First-principles data

formula  space group  system  theory  remark  result
clean Mo(110)  -  band of the C-H stretch of CH3 bonded to Mo and Si (the 2nd highest in wavenumber of 3 such; one mode per cell) at the reacting site after the step SiHMe3 → SiMe3* + H*, cell area 1.1 nm²  rev-vdW-DF2  such values missed their lab check in r2SCAN+rVV10; the product may have lower forms  ν̃_harm 2549 cm⁻¹
the reaction CH2OH* → HCHO* + H* on Ir(100)  -  -  rev-vdW-DF2  -  r(O···H) of the scissile bond in the transition structure 1.39 Å; absolute value of the transition-state imaginary frequency, frozen slab 1155 cm⁻¹; q_Bader(ads) at the TS -0.20 e; ΔZPE‡ (forward) -0.20 eV
ZnEt2 adsorbed on clean NiO(100)  -  0.73 intact molecules per nm²  r²SCAN+rVV10  not checked against measurements; no Hubbard U  adsorption energy, defined as E(adsorbate/surface) − E(surface) − E(free adsorbate) -1.37 eV
Sb2Te3  R-3m  tetradymite structure, in tension along [10-10], other stresses relaxed  r²SCAN+rVV10  past the first instability in r2SCAN+rVV10  volume change at 7.5% tensile strain 1.8 %; volume change at 10% tensile strain 1.9 %; volume change at 11.2% tensile strain 1.6 %; volume change at 12.5% tensile strain 1.4 %; volume change at 15% tensile strain 1.3 %; volume change at 17.5% tensile strain 1.2 %
amorphous InGaZnO_x (In/Ga/Zn molar ratio 10/1/1)  -  In atom (bonded to 5 O; 3.57 Å from the defect) at interstitial H (charge +1; as a hydroxyl; nearest metals In at 2.5 Å, In at 2.6 Å, In at 2.6 Å, In at 2.8 Å and In at 3.1 Å)  LAK on r²SCAN geometries  such values missed their lab check, which had only other elements; a learned potential made the glass; includes a lasting rearrangement of the glass  ¹¹⁵In NMR quadrupolar coupling parameter C_Q 173 MHz
added La atom in a-Ta39Al14N47  -  largest-void insertion with ionic relaxation, mean of the per-site values  PBEsol on r²SCAN geometries  not checked against measurements; a learned potential made the glass  incorporation energy with respect to bulk La 0.05 eV
amorphous InGaZnO_x (In/Ga/Zn molar ratio 1/4/1)  -  O vacancy (charge +1; the missing O was bonded to 1 Ga and 2 Zn; nearest metals Ga at 1.8 Å, Zn at 2.0 Å, Zn at 2.3 Å, Ga at 3.2 Å and Ga at 3.5 Å)  HSE06  not checked against measurements; a learned potential made the glass  ΔE vs. the mean of the q+1 and q−1 charge states (state q never stable if ΔE > 0) 1.02 eV
Ge(100)-(2×1), with one Br on each dimer atom  -  etch step Br2(g) → Br (on a further Ge) + Br (on the site's neighbour Ge and the site's own Ge), with the surface's Ge-Ge (the named bond) parted (the first reaction of Br2 near the Ge-Ge back bond of (*Ge)2(*GeBr)GeBr), 1.28 nm² cell  transition-state theory on rev-vdW-DF2//r²SCAN+rVV10  r2SCAN+rVV10 missed its lab check on barriers; a higher saddle may lie on the way; another bond may react more easily  log10 of the elementary-step rate per free surface site in s⁻¹ from the gas at p = 1 Torr and T = 25 °C -7.3; log10 of the elementary-step rate per free surface site in s⁻¹ from the gas at p = 1 Torr and T = 250 °C -3.3; log10 of the elementary-step rate per free surface site in s⁻¹ from the gas at p = 1 Torr and T = 600 °C -1.1; log₁₀ of the surface reaction rate constant k (s⁻¹) from the adsorbed state at 25 °C -1.0; log₁₀ of the surface reaction rate constant k (s⁻¹) from the adsorbed state at 250 °C 4.6; log₁₀ of the surface reaction rate constant k (s⁻¹) from the adsorbed state at 600 °C 7.6
clean Rh(111)  -  surface Rh atom (bonded to 9 Rh, and to Cl of the adsorbate; level with the adsorbate-free surface's top heavy atom; one of 6 alike) beside intact adsorbed MoOCl4, surface coverage 1.01 nm⁻²  r²SCAN ΔSCF on r²SCAN+rVV10 geometries  its lab check passed, but had no case like this; at best metastable, as a reacted form is lower  binding energy of the Rh 3d5/2 photoemission line (zero at the Fermi level, calibrated using one measured line) 306.86 eV; Rh 3d5/2 BE shift from the substrate signal -0.36 eV; initial-state term of ΔE_B(Rh 3d5/2) relative to the substrate line -0.43 eV; Rh 3d5/2 core-level shift from the substrate line (final-state part only) 0.07 eV
wurtzite aluminium nitride  -  Hf–vacancy complex (HfAl–VN), charge -1, spin 1/2, about C1 symmetry, nucleus: N with 4 Al at 1.87 to 1.96 Å, 3.53 Å from the atom with the most spin, mean of 2 alike  DD-PBE0 on HSE06 geometries  -  ¹⁴N Fermi contact hyperfine constant 24.6 MHz; ¹⁴N anisotropic hyperfine constant b (A∥ = a + 2b) 2.56 MHz; ¹⁴N quadrupole coupling constant e²qQ/h -0.23 MHz; ∫(ρ↑ − ρ↓) dV over the atom's Voronoi cell 0.061 electrons
ZnF2(110) with a single ZnF2 unit added  -  ligand transfer F* + HCl → Cl* + HF, which hands Cl to the added Zn atom (originally bonded to 5 F), 1.65 nm² surface cell  HSE06-D3(BJ)//r²SCAN+rVV10  not checked against measurements  energy of adsorption before the reaction step (negative if bound) -0.61 eV; reaction energy before product desorption, relative to the separated reactants -0.98 eV; overall reaction energy for the lowest-energy surface structure found, separated reactants to separated products -0.53 eV
ZrSe2-supported ZrSSe layer (S-Zr-Se upward) in AbC BaC registry  -  stacking sequence read from the bottom up, capital letters denote anions, lattice-matched by strain  LDA  not checked against measurements; rough, as the gap is nearly or fully closed  E_tot − E_tot(AbC AcB stacking) -0.44 meV per unit cell; interlayer distance between facing atomic planes 2.907 Å; change in electrostatic potential from the bottom vacuum to the top vacuum -134.7 mV; in-plane rigid-layer mode frequency 13.1 cm⁻¹; LB mode frequency (rigid-layer approximation) 36.1 cm⁻¹